First-principles data

GeSe4Sn3 in #6 by r2SCAN and r2SCAN+rVV10 (remark: signs depend on the cell's orientation) -> electro-optic coefficient r42 -0.62 pm/V, electro-optic coefficient r53 -0.42 pm/V, electro-optic coefficient r13 -0.35 pm/V, electro-optic coefficient r21 -0.25 pm/V
BiScIn2O6 (bismuth scandium indium oxide) in #146 by r2SCAN (remark: signs depend on the cell's orientation) -> electro-optic coefficient r13 -1.94 pm/V, electro-optic coefficient r33 1.29 pm/V, electro-optic coefficient r22 -1.03 pm/V, electro-optic coefficient r11 0.83 pm/V, electro-optic coefficient r51 0.37 pm/V, electro-optic coefficient r41 0.20 pm/V
GaAl3N4 (gallium aluminum nitride) in #31 by r2SCAN (remark: signs depend on the cell's orientation) -> electro-optic coefficient r33 1.78 pm/V, electro-optic coefficient r23 -0.64 pm/V, electro-optic coefficient r13 -0.63 pm/V, electro-optic coefficient r42 -0.39 pm/V, electro-optic coefficient r51 -0.38 pm/V
lithium hydrazinium fluoroberyllate (LiBeN2H5F4) in #33 by r2SCAN (remark: signs depend on the cell's orientation) -> electro-optic coefficient r13 1.06 pm/V, electro-optic coefficient r51 1.02 pm/V, electro-optic coefficient r33 0.95 pm/V, electro-optic coefficient r23 -0.48 pm/V, electro-optic coefficient r42 0.37 pm/V
CdBe2Se3 in Fdd2 by r2SCAN (remark: signs depend on the cell's orientation) -> electro-optic coefficient r13 1.26 pm/V, electro-optic coefficient r23 -1.24 pm/V, electro-optic coefficient r42 -1.07 pm/V, electro-optic coefficient r51 0.89 pm/V, electro-optic coefficient r33 -0.24 pm/V
SrCaAs2 (strontium calcium arsenide) in #189 by r2SCAN and r2SCAN+rVV10 (remark: signs depend on the cell's orientation) -> electro-optic coefficient r11 -0.23 pm/V
SSe7Zn8 in #216 by r2SCAN (remark: signs depend on the cell's orientation) -> electro-optic coefficient r41 2.37 pm/V
sodium zinc orthosilicate (Na2ZnSiO4) in #33 by r2SCAN (remark: signs depend on the cell's orientation) -> electro-optic coefficient r42 1.23 pm/V, electro-optic coefficient r23 0.68 pm/V, electro-optic coefficient r51 -0.66 pm/V, electro-optic coefficient r13 -0.53 pm/V, electro-optic coefficient r33 -0.03 pm/V
O5TaTe in #1 by r2SCAN (remark: signs depend on the cell's orientation) -> electro-optic coefficient r13 3.36 pm/V, electro-optic coefficient r12 -3.07 pm/V, electro-optic coefficient r61 -2.57 pm/V, electro-optic coefficient r23 2.53 pm/V, electro-optic coefficient r22 -2.21 pm/V, electro-optic coefficient r51 2.02 pm/V
niocalite Ca7FNbO17Si4 by r2SCAN (remark: signs depend on the cell's orientation) -> electro-optic coefficient r51 1.03 pm/V, electro-optic coefficient r11 -0.91 pm/V, electro-optic coefficient r31 -0.65 pm/V, electro-optic coefficient r53 -0.32 pm/V, electro-optic coefficient r21 -0.24 pm/V, electro-optic coefficient r23 -0.24 pm/V
Au2BaGeS2Se2 in #5 by r2SCAN and r2SCAN+rVV10 (remark: signs depend on the cell's orientation) -> electro-optic coefficient r12 1.34 pm/V, electro-optic coefficient r41 -0.23 pm/V
S3SeZn4 in #215 by r2SCAN (remark: signs depend on the cell's orientation) -> electro-optic coefficient r41 1.93 pm/V
YHfF7 (yttrium hafnium fluoride) in #4 by r2SCAN (remark: signs depend on the cell's orientation) -> electro-optic coefficient r41 -0.04 pm/V, electro-optic coefficient r63 -0.01 pm/V
AgGeInSe4 in #82 by r2SCAN and r2SCAN+rVV10 (remark: signs depend on the cell's orientation) -> electro-optic coefficient r41 -5.07 pm/V, electro-optic coefficient r63 -4.60 pm/V, electro-optic coefficient r51 2.97 pm/V, electro-optic coefficient r13 2.61 pm/V
TeSe2 in P21 by r2SCAN and r2SCAN+rVV10 (remark: signs depend on the cell's orientation) -> electro-optic coefficient r43 -4.01 pm/V, electro-optic coefficient r63 1.14 pm/V
La3CdAlS7 (lanthanum cadmium aluminum sulfide) in #173 by r2SCAN (remark: signs depend on the cell's orientation) -> electro-optic coefficient r13 -2.10 pm/V, electro-optic coefficient r51 -0.25 pm/V, electro-optic coefficient r41 -0.07 pm/V, electro-optic coefficient r33 -0.04 pm/V
BiMg2AlO6 (bismuth magnesium aluminum oxide) in #146 by r2SCAN (remark: signs depend on the cell's orientation) -> electro-optic coefficient r13 3.54 pm/V, electro-optic coefficient r22 1.46 pm/V, electro-optic coefficient r11 -1.33 pm/V, electro-optic coefficient r51 0.36 pm/V, electro-optic coefficient r33 0.35 pm/V, electro-optic coefficient r41 0.03 pm/V
CaMg2Al2N4 (calcium magnesium aluminum nitride) in #8 by r2SCAN (remark: signs depend on the cell's orientation) -> electro-optic coefficient r31 -0.65 pm/V, electro-optic coefficient r21 0.47 pm/V, electro-optic coefficient r62 -0.19 pm/V, electro-optic coefficient r53 -0.14 pm/V
BaSrZnAs2 (barium strontium zinc arsenide) in #36 by r2SCAN and r2SCAN+rVV10 (remark: signs depend on the cell's orientation) -> electro-optic coefficient r33 1.16 pm/V, electro-optic coefficient r13 -0.91 pm/V, electro-optic coefficient r51 -0.80 pm/V, electro-optic coefficient r42 0.36 pm/V, electro-optic coefficient r23 -0.25 pm/V
S3SeW2 in #187 by r2SCAN and r2SCAN+rVV10 (remark: signs depend on the cell's orientation) -> electro-optic coefficient r22 -0.08 pm/V
SrZnSnSe4 (strontium zinc tin selenide) in #40 by r2SCAN and r2SCAN+rVV10 (remark: signs depend on the cell's orientation) -> electro-optic coefficient r51 -4.96 pm/V, electro-optic coefficient r42 3.51 pm/V, electro-optic coefficient r23 3.50 pm/V, electro-optic coefficient r13 -3.30 pm/V, electro-optic coefficient r33 0.17 pm/V
B2Cu2SSe3 in #5 by r2SCAN (remark: signs depend on the cell's orientation) -> electro-optic coefficient r63 -0.69 pm/V, electro-optic coefficient r12 0.69 pm/V, electro-optic coefficient r61 0.60 pm/V, electro-optic coefficient r52 -0.50 pm/V, electro-optic coefficient r32 -0.33 pm/V, electro-optic coefficient r43 -0.30 pm/V
CaBi2TiO6 (calcium bismuth titanium oxide) in #146 by r2SCAN (remark: signs depend on the cell's orientation) -> electro-optic coefficient r33 -12.3 pm/V, electro-optic coefficient r13 -8.32 pm/V, electro-optic coefficient r51 -4.77 pm/V, electro-optic coefficient r41 -4.22 pm/V, electro-optic coefficient r11 -4.09 pm/V, electro-optic coefficient r22 -2.05 pm/V
MoO3 in Pc by r2SCAN and r2SCAN+rVV10 (remark: signs depend on the cell's orientation) -> electro-optic coefficient r31 -1.65 pm/V, electro-optic coefficient r23 -0.82 pm/V, electro-optic coefficient r51 0.19 pm/V, electro-optic coefficient r21 -0.03 pm/V